Relaxed structures from a DFT study of an O vacancy near the interface of HfSiO4 on Si(001)

They can include metastable forms and reference structures, such as a clean host or a free molecule. Learned potentials proposed many of the starting structures, and made any amorphous part.

A periodic cell (H4Hf19O87Si123, charge +2), relaxed in HSE06:
233
Lattice="10.8885 0 0 0 10.8885 0 -1.2979 0.0441 32.6726" pbc="T T T"
O 9.22 1.46 0.113
O 1.176 3.996 0.082
O 3.555 6.854 0.072
Si 0.215 5.265 0.497
Si 4.78 5.812 0.48
Si 5.615 10.324 0.533
Si 8.08 2.531 0.611
Si 10.32 0.399 0.725
Si 2.528 7.968 0.748
Si 7.395 8.704 0.66
Si 2.241 2.928 0.752
Si 9.292 4.212 1.733
Si 6.481 1.296 1.806
Si 6.421 6.913 1.81
Si 3.811 4.178 1.921
Si 3.818 9.566 1.883
Si 9.164 9.615 1.905
Si 1.013 1.464 2.066
Si 1.083 6.769 2.083
Si 7.862 5.522 3.093
Si 2.439 0.036 3.243
Si 5.172 2.729 3.17
Si 10.536 8.215 3.237
Si 7.845 0.066 3.307
Si 10.549 2.889 3.301
Si 5.102 8.183 3.3
Si 2.484 5.462 3.4
Si 6.551 4.119 4.509
Si 3.794 1.412 4.582
Si 9.218 1.457 4.62
Si 9.176 6.843 4.566
Si 1.066 9.554 4.582
Si 6.487 9.562 4.629
Si 1.061 4.133 4.692
Si 3.808 6.852 4.71
Si 10.606 0.06 5.926
Si 5.208 5.454 5.948
Si 5.133 0.049 5.962
Si 2.43 2.735 5.978
Si 7.867 2.797 5.961
Si 10.562 5.517 5.961
Si 2.412 8.221 5.992
Si 7.852 8.191 5.962
Si 1.076 1.376 7.336
Si 6.514 1.409 7.297
Si 3.816 4.108 7.292
Si 9.237 4.135 7.333
Si 6.529 6.819 7.344
Si 1.047 6.851 7.32
Si 3.788 9.576 7.341
Si 9.245 9.567 7.273
Si 7.879 0.025 8.628
Si 2.441 5.475 8.629
Si 2.435 0.032 8.709
Si -0.283 2.757 8.675
Si 5.168 2.761 8.656
Si 7.892 5.475 8.711
Si -0.299 8.217 8.656
Si 5.154 8.192 8.682
Si 3.836 1.404 10.02
Si 9.224 1.372 10.001
Si 1.114 4.117 10.013
Si 6.515 4.099 10.043
Si 3.78 6.817 10.023
Si 9.257 6.861 10.036
Si 1.069 9.53 10.034
Si 6.549 9.553 10.025
Si -0.309 10.891 11.346
Si 5.193 0.037 11.371
Si 7.858 2.699 11.379
Si 2.506 2.776 11.369
Si -0.242 5.499 11.35
Si 5.152 5.472 11.383
Si 2.428 8.167 11.396
Si 7.894 8.193 11.414
Si 1.124 1.352 12.6
Si 9.258 4.106 12.614
Si 6.504 6.823 12.749
Si 3.837 9.542 12.689
Si 6.518 1.353 12.814
Si 3.853 4.114 12.798
Si 1.089 6.814 12.796
Si 9.258 9.556 12.779
Si -0.214 2.74 13.863
Si 7.876 5.38 14.002
Si 2.446 10.893 13.988
Si -0.286 8.184 14.147
Si 5.166 8.235 14.114
Si 5.185 2.736 14.202
Si 2.494 5.477 14.155
Si 7.884 10.867 14.177
Si 9.361 1.451 15.262
Si 1.075 4.024 15.329
Si 3.721 1.331 15.446
Si 9.136 6.796 15.37
Si 1.179 9.546 15.445
Si 6.629 4.06 15.542
Si 3.86 6.853 15.53
Si 6.546 9.493 15.618
Si -0.452 5.274 16.527
Si -0.085 0.226 16.606
Si 8.395 2.969 16.743
Si 5.647 5.864 16.663
Si 7.345 7.529 16.745
Si 2.094 2.454 16.754
Si 4.924 10.737 16.799
Si 2.779 8.49 16.862
O 9.403 4.193 17.218
O 0.968 1.313 17.407
O 3.922 9.567 17.508
O 0.442 6.115 17.61
H 10.022 10.443 17.673
O 5.343 0.77 18.108
O 8.253 2.025 18.052
H 5.312 5.553 18.08
O 2.499 2.977 18.258
O 7.676 7.518 18.361
O 2.177 8.171 18.389
Hf 0.661 7.044 19.27
O 3.119 0.459 19.597
Si 4.746 0.849 19.59
Hf 1.532 1.952 19.622
O 10.039 8.478 19.643
O 9.853 5.757 19.837
O -0.161 0.377 19.933
Hf 8.858 1.639 19.867
O -0.116 3.095 19.951
Hf 3.238 9.251 20.04
O 7.547 0.262 20.183
Hf 8.312 7.193 20.153
O 5.016 2.244 20.334
O 4.138 7.534 20.337
O 8.366 3.54 20.406
O 4.179 4.808 20.443
O 5.2 10.36 20.419
O 1.892 6.136 20.462
Si -0.191 9.717 20.521
Si 9.786 4.269 20.551
O 1.323 9.109 20.565
Si 3.44 6.173 20.935
O 2.581 2.752 21.096
Si 4.082 3.342 21.124
O 7.678 8.861 21.086
Si 6.681 10.228 21.304
O 7.157 6.077 21.457
O 9.998 9.793 21.977
O 9.169 1.612 22.092
O -0.721 4.597 22.104
O 9.443 7.219 22.112
O 3.363 9.493 22.254
O 6.788 0.511 22.479
O 3.596 6.356 22.528
O 5.975 9.101 22.541
O 4.708 3.577 22.629
O 1.344 0.201 22.663
Si 9.834 5.905 22.987
Si 7.811 1.602 23.068
Hf 6.707 5.003 23.094
Hf 7.657 7.943 23.06
Hf -0.536 0.331 23.215
O 7.21 3.057 23.332
Hf 4.495 7.977 23.283
Si 2.278 9.973 23.364
O 8.437 5.741 23.823
O 6.094 6.835 23.762
O 0.194 6.202 23.933
O 1.793 8.402 23.91
O 8.61 0.959 24.346
O 8.2 9.065 24.513
Hf 4.67 3.002 24.566
O 5.492 1.226 24.806
Si 1.24 7.058 24.774
O 2.606 10.609 24.804
O -0.207 10.363 25.04
O 4.357 8.618 25.098
O 5.698 4.554 25.21
O 2.439 6.064 25.239
O 2.909 3.467 25.286
Hf 8.793 10.377 25.843
O 0.664 7.777 26.082
Hf 1.534 9.55 26.144
Si 2.467 4.734 26.193
Si 5.738 1.042 26.387
Si 4.536 9.104 26.612
O 7.27 0.72 26.853
O 5.331 2.543 26.905
O 1.03 4.552 26.929
O 4.928 10.649 26.862
O 9.701 1.148 27.032
O 5.702 8.176 27.233
Hf 5.64 4.499 27.324
O 3.56 4.875 27.413
O 3.104 9.02 27.369
O 8.845 9.23 27.451
O 0.932 10.52 27.714
O 7.548 4.767 27.767
Si 0.024 0.877 28.023
O 1.058 2.108 28.321
Hf 8.212 1.096 28.683
O 9.52 3.302 28.843
Hf 0.531 4.21 28.751
O 5.155 6.206 28.81
Si 5.769 7.709 28.791
O 3.513 0.915 28.971
Si 8.593 4.664 29.009
Si 8.405 8.928 28.978
O -0.994 5.694 29.089
O 7.354 7.704 29.173
O -0.797 0.566 29.4
Si 2.281 1.77 29.478
O 5.178 3.841 29.452
O 7.705 10.287 29.497
O 7.007 2.142 29.697
O 1.555 5.785 29.685
O 4.829 8.662 29.662
O 2.368 3.378 29.798
Hf 3.592 5.137 29.761
O -1.097 8.619 29.831
Hf 3.321 9.921 29.82
O 1.632 8.854 30.008
O 7.648 4.579 30.332
Si 6.451 3.46 30.415
O 1.577 0.715 30.499
Hf 0.124 7.08 30.483
Hf 0.154 10.169 30.767
O 3.928 5.392 31.628
O 3.831 10.426 31.639
O -1.004 6.148 31.758
O 6.046 3.2 31.938
H 6.511 8.366 31.955
O 0.365 8.477 32.082
O -1.017 10.817 32.125
H 1.623 2.277 32.308

A periodic cell (H4Hf19O87Si123, charge +2), relaxed in HSE06:
233
Lattice="10.8885 0 0 0 10.8885 0 -1.2979 0.0441 32.6726" pbc="T T T"
O 9.258 1.418 0.112
O 1.202 3.962 0.081
O 3.591 6.805 0.064
Si 0.241 5.234 0.489
Si 4.821 5.771 0.483
Si 5.663 10.275 0.544
Si 8.108 2.479 0.598
Si 10.369 0.351 0.68
Si 2.57 7.923 0.749
Si 7.439 8.661 0.679
Si 2.271 2.9 0.756
Si 9.307 4.18 1.714
Si 6.508 1.262 1.808
Si 6.446 6.881 1.823
Si 3.837 4.15 1.927
Si 3.848 9.533 1.881
Si 9.21 9.587 1.898
Si 1.039 1.423 2.049
Si 1.108 6.737 2.079
Si 7.885 5.488 3.092
Si 2.462 0.006 3.237
Si 5.195 2.699 3.171
Si 10.565 8.186 3.237
Si 7.879 0.038 3.301
Si 10.566 2.854 3.281
Si 5.123 8.155 3.305
Si 2.505 5.436 3.402
Si 6.562 4.1 4.51
Si 3.804 1.392 4.579
Si 9.231 1.442 4.617
Si 9.189 6.823 4.562
Si 1.081 9.538 4.581
Si 6.504 9.545 4.625
Si 1.067 4.109 4.68
Si 3.817 6.835 4.713
Si 10.615 0.046 5.924
Si 5.215 5.439 5.949
Si 5.144 0.034 5.958
Si 2.435 2.719 5.973
Si 7.875 2.782 5.96
Si 10.57 5.498 5.956
Si 2.419 8.209 5.993
Si 7.862 8.174 5.961
Si 1.073 1.371 7.336
Si 6.511 1.405 7.296
Si 3.811 4.104 7.29
Si 9.234 4.13 7.332
Si 1.044 6.847 7.315
Si 6.526 6.813 7.345
Si 3.786 9.572 7.34
Si 9.244 9.564 7.272
Si 7.874 0.026 8.626
Si 2.434 5.477 8.626
Si 2.428 0.03 8.709
Si -0.292 2.754 8.675
Si 5.16 2.76 8.654
Si 7.885 5.472 8.713
Si -0.304 8.215 8.654
Si 5.147 8.19 8.682
Si 3.818 1.413 10.02
Si 9.204 1.383 10.005
Si 1.095 4.13 10.008
Si 6.496 4.106 10.046
Si 3.761 6.827 10.024
Si 9.242 6.868 10.034
Si 1.051 9.54 10.037
Si 6.534 9.563 10.019
Si 5.178 0.051 11.367
Si 7.834 2.712 11.389
Si 2.482 2.793 11.361
Si -0.264 5.508 11.351
Si 5.131 5.485 11.385
Si 2.407 8.181 11.4
Si 7.875 8.206 11.406
Si -0.335 10.902 11.351
Si 1.086 1.387 12.593
Si 9.225 4.133 12.624
Si 6.479 6.849 12.743
Si 3.814 9.569 12.686
Si 6.484 1.369 12.823
Si 3.818 4.133 12.795
Si 1.054 6.835 12.799
Si 9.216 9.575 12.784
Si -0.258 2.762 13.873
Si 2.42 0.05 13.965
Si 7.842 5.42 14.011
Si -0.335 8.201 14.15
Si 5.144 8.264 14.111
Si 5.144 2.761 14.204
Si 2.457 5.498 14.153
Si 7.839 10.881 14.196
Si 9.31 1.474 15.275
Si 1.02 4.066 15.332
Si 9.076 6.84 15.405
Si 1.133 9.603 15.395
Si 3.656 1.382 15.455
Si 6.581 4.101 15.533
Si 3.838 6.878 15.511
Si 6.488 9.518 15.654
Si -0.518 5.301 16.541
Si -0.119 0.258 16.607
Si 8.324 3 16.74
Si 5.601 5.891 16.682
Si 2.019 2.508 16.771
Si 7.289 7.566 16.816
Si 2.71 8.519 16.781
Si 4.857 10.798 16.81
O 9.348 4.207 17.219
O 0.912 1.355 17.411
O 3.818 9.626 17.541
O 0.34 6.122 17.66
H 10.008 10.424 17.655
O 5.264 0.853 18.104
O 8.134 2.086 18.061
H 5.233 5.548 18.082
O 2.383 3.078 18.268
O 2.061 8.184 18.274
O 7.592 7.572 18.44
Hf 0.556 7.121 19.273
O 3.045 0.605 19.583
Si 4.675 0.969 19.591
Hf 1.447 2.087 19.677
O 9.92 8.568 19.676
Hf 3.166 9.341 19.766
O -0.309 0.516 19.87
Hf 8.726 1.758 19.892
O 9.762 5.885 19.934
O -0.2 3.226 20.057
O 7.43 0.37 20.226
O 4.053 7.651 20.165
Hf 8.212 7.309 20.262
O 4.971 2.349 20.354
O 8.259 3.677 20.416
O 4.171 4.919 20.417
O 1.849 6.243 20.417
O 1.26 9.277 20.357
Si -0.263 9.851 20.437
O 5.103 10.459 20.392
Si 9.677 4.389 20.64
Si 3.417 6.302 20.838
O 2.549 2.914 21.089
Si 4.057 3.476 21.142
O 7.557 8.991 21.196
Si 6.537 10.333 21.337
O 7.006 6.232 21.571
O -0.81 9.937 21.95
O 9.001 1.748 22.094
O 3.187 9.693 22.089
O 9.992 4.729 22.206
O 9.276 7.352 22.246
O 1.312 0.794 22.379
O 3.607 6.503 22.417
O 6.648 0.602 22.52
O 5.731 9.199 22.57
O 4.656 3.677 22.667
Si 2.38 10.697 22.989
Si 7.695 1.667 23.126
Si 9.673 6.033 23.117
Hf 7.406 8.047 23.136
Hf -0.568 0.518 23.151
Hf 6.515 5.141 23.204
Hf 4.186 8.132 23.374
O 7.022 3.089 23.488
O 8.252 5.843 23.923
O 5.827 6.962 23.862
O 2.088 8.115 24.032
O 0.038 6.275 24.081
O 8.596 0.986 24.321
O 2.625 10.834 24.511
Hf 4.848 2.928 24.601
O 8.004 9.134 24.587
Si 1.301 6.913 24.84
O -0.178 10.344 24.771
O 5.556 1.102 24.887
O 2.394 5.771 25.215
O 5.687 4.616 25.258
O 4.174 8.835 25.302
O 3.07 3.26 25.366
Hf 8.952 10.352 25.787
Hf 2.01 9.376 25.924
Si 2.54 4.52 26.237
O 0.91 7.752 26.164
Si 5.916 1.011 26.455
Si 4.701 9.121 26.797
O 7.465 0.731 26.855
O -1.009 1.143 26.94
O 5.515 2.539 26.878
O 1.105 4.338 26.977
O 5.164 10.634 27.064
O 5.826 8.069 27.231
O 1.193 10.547 27.258
Hf 5.736 4.493 27.351
O 8.993 9.182 27.385
O 3.621 4.777 27.456
O 3.282 9.053 27.582
Si 0.251 0.758 27.834
O 7.661 4.683 27.783
O 1.198 1.998 28.351
Hf 8.444 1.076 28.652
Hf 0.629 4.079 28.81
O 5.274 6.134 28.828
Si 5.919 7.628 28.812
O 9.6 3.159 28.898
Si 8.56 8.885 28.915
O 3.616 0.839 29.039
Si 8.686 4.547 29.036
O -0.892 5.555 29.116
O 7.509 7.655 29.137
O -0.548 0.323 29.198
O 5.264 3.757 29.438
Si 2.377 1.681 29.539
O 7.902 10.255 29.452
O 7.126 2.047 29.643
O 1.646 5.694 29.693
O 5.001 8.595 29.684
Hf 3.675 5.046 29.774
O -0.968 8.522 29.785
Hf 3.442 9.819 29.81
O 2.455 3.291 29.862
O 1.725 8.803 30.001
O 7.729 4.469 30.348
Si 6.537 3.335 30.386
Hf 0.211 7.005 30.481
O 1.659 0.658 30.571
Hf 0.252 10.104 30.76
O 3.99 5.342 31.642
O 3.918 10.336 31.647
O -0.96 6.115 31.752
O 6.084 3.088 31.898
H 6.545 8.321 31.973
O -0.996 10.801 32.046
O 0.419 8.425 32.075
H 1.662 2.254 32.316

A periodic cell (H4Hf19O87Si123, charge +1, net moment 1 μB), relaxed in HSE06:
233
Lattice="10.8885 0 0 0 10.8885 0 -1.2979 0.0441 32.6726" pbc="T T T"
O 9.236 1.422 0.124
O 1.189 3.944 0.083
O 3.588 6.808 0.07
Si 0.232 5.224 0.473
Si 4.813 5.765 0.459
Si 5.619 10.249 0.47
Si 8.083 2.484 0.599
Si 7.417 8.656 0.647
Si 10.337 0.348 0.695
Si 2.549 7.915 0.732
Si 2.261 2.889 0.759
Si 9.298 4.177 1.712
Si 6.474 1.241 1.772
Si 6.438 6.875 1.806
Si 3.829 4.148 1.918
Si 3.832 9.526 1.862
Si 9.178 9.576 1.895
Si 1.025 1.415 2.051
Si 1.093 6.729 2.068
Si 7.878 5.487 3.088
Si 5.185 2.688 3.157
Si 10.551 8.18 3.228
Si 2.455 10.887 3.233
Si 7.848 0.033 3.287
Si 10.557 2.851 3.282
Si 5.114 8.152 3.289
Si 2.495 5.433 3.394
Si 6.556 4.09 4.502
Si 3.798 1.386 4.577
Si 9.215 1.432 4.607
Si 9.183 6.818 4.563
Si 1.073 9.529 4.575
Si 6.491 9.537 4.623
Si 1.063 4.104 4.681
Si 3.813 6.831 4.705
Si 10.608 0.04 5.918
Si 5.212 5.433 5.943
Si 5.138 0.029 5.96
Si 2.433 2.714 5.976
Si 7.871 2.776 5.958
Si 10.568 5.495 5.959
Si 2.417 8.203 5.991
Si 7.857 8.172 5.962
Si 1.07 1.362 7.336
Si 6.511 1.398 7.3
Si 3.814 4.098 7.294
Si 9.234 4.122 7.334
Si 1.046 6.841 7.32
Si 6.526 6.805 7.345
Si 3.784 9.566 7.344
Si 9.245 9.557 7.276
Si 7.879 0.022 8.634
Si 2.439 5.471 8.634
Si 2.429 0.024 8.715
Si -0.288 2.748 8.681
Si 5.166 2.755 8.663
Si 7.888 5.466 8.718
Si -0.297 8.211 8.662
Si 5.151 8.184 8.687
Si 3.823 1.407 10.028
Si 9.212 1.377 10.018
Si 1.104 4.119 10.016
Si 3.769 6.822 10.034
Si 9.252 6.859 10.041
Si 6.541 9.555 10.027
Si 6.507 4.099 10.059
Si 1.06 9.534 10.053
Si -0.32 0.015 11.368
Si 5.187 0.046 11.375
Si 7.849 2.707 11.409
Si 2.493 2.788 11.378
Si -0.252 5.497 11.362
Si 5.139 5.479 11.397
Si 2.42 8.174 11.42
Si 7.889 8.2 11.414
Si 1.102 1.386 12.622
Si 9.249 4.123 12.649
Si 3.831 9.566 12.704
Si 6.49 1.363 12.839
Si 3.832 4.128 12.817
Si 1.071 6.815 12.815
Si 6.497 6.84 12.751
Si 9.233 9.57 12.793
Si -0.227 2.767 13.918
Si 2.444 0.049 13.992
Si 7.856 5.409 14.025
Si 5.175 8.26 14.121
Si 5.157 2.755 14.231
Si 2.473 5.484 14.189
Si -0.314 8.19 14.153
Si 7.854 10.877 14.203
Si 9.324 1.463 15.29
Si 1.06 4.048 15.406
Si 9.093 6.834 15.407
Si 1.159 9.579 15.399
Si 3.667 1.389 15.495
Si 3.872 6.88 15.522
Si 6.609 4.087 15.562
Si 6.521 9.508 15.67
Si -0.115 0.218 16.603
Si -0.496 5.316 16.561
Si 5.634 5.89 16.697
Si 8.364 2.988 16.782
Si 2.754 8.526 16.8
Si 4.898 10.804 16.818
Si 2.022 2.462 16.877
Si 7.33 7.559 16.854
O 9.365 4.223 17.23
O 0.912 1.292 17.387
O 3.858 9.642 17.537
H 10 10.363 17.627
O 0.319 6.191 17.664
O 5.34 0.843 18.109
O 8.21 2.087 18.107
H 5.25 5.543 18.09
O 2.123 8.179 18.281
O 2.385 2.987 18.371
O 7.654 7.562 18.47
Hf 0.61 7.154 19.297
O 3.146 0.627 19.624
Si 4.773 0.992 19.605
O -0.302 0.467 19.844
O 9.95 8.565 19.77
Hf 3.223 9.383 19.824
Hf 8.829 1.744 19.948
Hf 1.502 2.071 19.93
O 9.821 5.889 19.997
O -0.128 3.25 20.133
O 4.141 7.696 20.158
O 7.508 0.397 20.284
O 5.078 2.401 20.315
O 1.945 6.221 20.337
Hf 8.271 7.315 20.314
O 1.302 9.234 20.319
O 4.333 4.997 20.392
O 5.202 10.514 20.442
O 8.321 3.655 20.48
Si -0.198 9.852 20.5
Si 9.724 4.394 20.71
Si 3.496 6.336 20.8
O 2.688 3.068 21.14
Si 4.21 3.552 21.106
O 7.609 8.997 21.243
Si 6.626 10.364 21.405
O 7.06 6.231 21.615
O 1.376 0.95 21.892
O 9.288 1.698 22.127
O 3.185 9.763 22.062
O -0.605 9.929 22.058
O 9.989 4.742 22.28
O 9.291 7.369 22.328
O 3.587 6.557 22.379
O 6.889 0.574 22.621
O 4.836 3.742 22.631
O 5.751 9.247 22.585
Si 2.662 0.294 22.698
Si 7.973 1.668 23.135
Hf 6.558 5.116 23.238
Si 9.67 6.044 23.193
Hf 7.368 8.04 23.164
Hf -0.196 0.433 23.301
Hf 4.127 8.212 23.316
O 7.211 3.058 23.5
O 5.766 6.968 23.837
O 8.251 5.873 24.005
O 2.074 8.035 24.027
O 1.895 0.082 24.123
O 0.035 6.217 24.167
O 8.875 0.985 24.343
Hf 4.838 2.869 24.525
O 7.865 9.128 24.658
O 5.48 1.049 24.899
Si 1.319 6.863 24.877
O -0.219 10.072 24.927
O 5.679 4.561 25.222
O 2.412 5.72 25.238
O 3.997 9.176 25.177
O 3.067 3.204 25.309
Hf 1.762 9.456 25.733
Hf 8.879 10.322 25.784
Si 2.52 4.439 26.213
O 0.919 7.729 26.18
Si 5.851 0.997 26.466
Si 4.516 9.218 26.715
O 7.407 0.726 26.842
O 5.476 2.528 26.875
O 1.072 4.265 26.936
O 9.816 1.161 26.955
O 5.616 8.093 27.085
O 5.09 10.663 27.139
O 1.191 10.648 27.207
Hf 5.699 4.471 27.306
O 8.955 9.207 27.417
O 3.578 4.668 27.454
O 3.129 9.099 27.512
Si 0.194 0.772 27.832
O 7.619 4.673 27.765
O 1.114 2.012 28.404
Hf 8.388 1.062 28.636
O 5.194 6.132 28.715
Si 5.788 7.646 28.658
Hf 0.587 4.085 28.78
O 9.564 3.175 28.895
Si 8.464 8.892 28.916
Si 8.645 4.556 29.014
O 7.375 7.682 29.005
O 3.533 0.854 29.058
O -0.937 5.574 29.079
O -0.605 0.292 29.186
O 5.238 3.773 29.444
O 7.818 10.263 29.468
Si 2.299 1.688 29.576
O 7.106 2.067 29.645
O 4.886 8.574 29.59
Hf 3.638 5.038 29.737
O 1.608 5.704 29.65
Hf 3.338 9.797 29.708
O -1.095 8.5 29.823
O 2.399 3.301 29.887
O 1.611 8.785 29.94
O 7.698 4.497 30.336
Si 6.514 3.356 30.381
Hf 0.161 7.011 30.43
O 1.578 0.653 30.596
Hf 0.18 10.094 30.754
O 3.964 5.35 31.61
O 3.847 10.271 31.584
O -0.966 6.094 31.734
O 6.074 3.107 31.9
H 6.543 8.301 31.95
O 0.399 8.412 32.06
O -1.047 10.781 32.061
H 1.659 2.237 32.329

A periodic cell (H4Hf19O87Si123), relaxed in HSE06:
233
Lattice="10.8885 0 0 0 10.8885 0 -1.2979 0.0441 32.6726" pbc="T T T"
O 1.186 3.94 0.088
O 3.589 6.82 0.091
O 9.241 1.425 0.151
Si 4.812 5.771 0.446
Si 0.233 5.226 0.467
Si 5.611 10.248 0.455
Si 8.096 2.496 0.622
Si 7.415 8.658 0.642
Si 10.338 0.344 0.708
Si 2.536 7.924 0.723
Si 2.263 2.888 0.76
Si 9.312 4.179 1.733
Si 6.473 1.24 1.766
Si 6.44 6.873 1.8
Si 3.832 4.151 1.912
Si 3.829 9.527 1.858
Si 9.173 9.573 1.9
Si 1.03 1.414 2.057
Si 1.091 6.73 2.064
Si 7.88 5.49 3.091
Si 5.185 2.687 3.152
Si 10.548 8.175 3.229
Si 2.46 10.886 3.235
Si 7.842 0.032 3.287
Si 10.566 2.849 3.293
Si 5.113 8.151 3.282
Si 2.495 5.433 3.388
Si 6.557 4.087 4.499
Si 3.802 1.386 4.577
Si 9.216 1.427 4.605
Si 9.184 6.817 4.568
Si 1.074 9.525 4.573
Si 6.49 9.533 4.621
Si 1.071 4.104 4.686
Si 3.814 6.828 4.7
Si 10.608 0.034 5.916
Si 5.213 5.429 5.94
Si 5.14 0.025 5.96
Si 2.439 2.711 5.979
Si 7.872 2.772 5.956
Si 10.57 5.491 5.961
Si 2.418 8.199 5.988
Si 7.857 8.17 5.963
Si 1.071 1.356 7.333
Si 6.514 1.392 7.299
Si 3.819 4.094 7.296
Si 9.236 4.115 7.333
Si 1.05 6.837 7.32
Si 6.527 6.799 7.344
Si 3.785 9.561 7.341
Si 9.247 9.552 7.277
Si 7.882 0.016 8.634
Si 2.442 5.466 8.634
Si 2.43 0.017 8.712
Si -0.286 2.74 8.679
Si 5.17 2.748 8.663
Si 7.89 5.458 8.716
Si -0.295 8.205 8.663
Si 5.151 8.178 8.684
Si 3.824 1.399 10.026
Si 9.216 1.369 10.018
Si 1.107 4.11 10.013
Si 3.772 6.816 10.035
Si 9.254 6.85 10.039
Si 6.542 9.546 10.025
Si 6.511 4.09 10.059
Si 1.065 9.525 10.052
Si 5.185 0.035 11.371
Si 7.852 2.699 11.409
Si 2.496 2.781 11.377
Si -0.249 5.487 11.358
Si 5.143 5.47 11.395
Si 2.423 8.165 11.423
Si 7.888 8.188 11.412
Si -0.314 10.895 11.366
Si 1.108 1.377 12.621
Si 9.253 4.114 12.649
Si 3.836 9.556 12.709
Si 6.489 1.353 12.832
Si 3.835 4.123 12.816
Si 1.075 6.799 12.813
Si 6.498 6.827 12.754
Si 9.238 9.555 12.784
Si -0.222 2.758 13.916
Si 2.447 0.042 13.994
Si 7.862 5.399 14.029
Si -0.313 8.172 14.147
Si 5.174 8.24 14.127
Si 5.16 2.749 14.225
Si 2.479 5.476 14.195
Si 7.853 10.858 14.186
Si 9.316 1.445 15.268
Si 1.068 4.035 15.407
Si 9.1 6.819 15.415
Si 1.163 9.554 15.385
Si 3.679 1.385 15.491
Si 3.86 6.88 15.541
Si 6.615 4.073 15.562
Si 6.537 9.485 15.659
Si -0.125 0.188 16.567
Si -0.487 5.299 16.567
Si 5.638 5.883 16.69
Si 8.37 2.96 16.778
Si 2.748 8.54 16.832
Si 4.91 10.777 16.788
Si 2.017 2.435 16.878
Si 7.343 7.543 16.875
O 9.369 4.198 17.215
O 0.903 1.264 17.317
O 3.87 9.641 17.467
H 9.992 10.348 17.605
O 0.317 6.164 17.676
O 5.389 0.791 18.082
O 8.239 2.048 18.096
H 5.261 5.523 18.079
O 2.074 8.219 18.281
O 2.361 2.949 18.372
O 7.664 7.539 18.488
Hf 0.629 7.169 19.291
O 3.191 0.653 19.613
Si 4.82 1.008 19.567
O 9.959 8.564 19.783
O -0.246 0.451 19.855
Hf 8.883 1.726 19.945
Hf 1.536 2.085 20.012
O 9.83 5.886 20.016
Hf 3.233 9.486 20.092
O 5.121 2.468 20.166
O -0.086 3.263 20.159
O 4.152 7.77 20.16
O 7.563 0.386 20.313
O 4.375 5.08 20.293
O 1.972 6.239 20.322
O 8.358 3.632 20.444
Hf 8.271 7.289 20.354
O 1.309 9.21 20.405
Si -0.19 9.839 20.53
O 5.241 10.586 20.494
Si 9.74 4.391 20.724
Si 3.522 6.389 20.771
Si 4.28 3.622 20.971
O 2.757 3.157 21.099
O 7.612 8.983 21.268
Si 6.668 10.378 21.449
O 7.07 6.209 21.658
O 1.458 1.024 21.956
O 9.38 1.667 22.091
O -0.589 9.923 22.082
O 3.232 9.899 22.156
O 9.979 4.734 22.299
O 9.296 7.357 22.348
O 3.605 6.589 22.352
O 4.924 3.774 22.487
O 5.767 9.257 22.614
O 6.944 0.599 22.657
Si 2.823 0.537 22.867
Si 8.079 1.686 23.107
Si 9.665 6.034 23.219
Hf 7.354 7.99 23.186
Hf -0.113 0.416 23.315
Hf 6.574 5.012 23.317
Hf 4.145 8.223 23.347
O 7.42 3.132 23.365
O 5.746 6.956 23.888
O 2.087 8.026 24.036
O 8.253 5.888 24.052
O 1.876 0.093 24.176
Hf 4.433 2.689 24.188
O 0.044 6.207 24.178
O 8.954 1.005 24.334
O 7.864 9.127 24.646
Si 1.329 6.858 24.884
O -0.214 10.032 24.947
O 5.49 1.292 24.979
O 5.546 4.32 25.124
O 2.415 5.697 25.233
O 3.983 9.211 25.183
O 2.906 3.144 25.311
Hf 1.737 9.469 25.733
Hf 8.875 10.321 25.767
Si 2.466 4.42 26.216
O 0.942 7.713 26.196
Si 5.865 1.088 26.528
Si 4.516 9.261 26.711
O 7.418 0.708 26.817
O 1.021 4.3 26.947
O 9.807 1.165 26.953
O 5.616 8.139 27.08
O 5.074 10.715 27.093
Hf 5.663 4.408 27.197
O 5.598 2.483 27.259
O 1.155 10.607 27.263
O 3.553 4.599 27.435
O 8.947 9.19 27.398
O 3.143 9.127 27.532
O 7.578 4.717 27.713
Si 0.168 0.769 27.842
O 1.092 2.015 28.398
Hf 8.353 1.09 28.627
Si 5.761 7.635 28.638
O 5.147 6.128 28.653
Hf 0.552 4.092 28.787
O 9.523 3.211 28.853
Si 8.433 8.895 28.89
Si 8.602 4.597 28.961
O 7.348 7.681 28.998
O 3.503 0.843 29.065
O -0.967 5.604 29.056
O -0.65 0.324 29.202
O 7.783 10.271 29.427
O 5.215 3.794 29.53
Si 2.274 1.69 29.574
O 4.861 8.549 29.595
O 7.141 2.074 29.745
Hf 3.643 5.031 29.715
O 1.576 5.706 29.652
Hf 3.315 9.779 29.684
O -1.13 8.515 29.818
O 2.37 3.301 29.889
O 1.578 8.781 29.928
O 7.682 4.546 30.302
Si 6.519 3.387 30.409
Hf 0.132 7.014 30.399
O 1.542 0.659 30.597
Hf 0.151 10.096 30.739
O 3.946 5.372 31.598
O 3.829 10.264 31.577
O -0.971 6.089 31.73
O 6.109 3.17 31.947
H 6.55 8.301 31.949
O 0.388 8.41 32.053
O -1.054 10.769 32.077
H 1.658 2.231 32.333
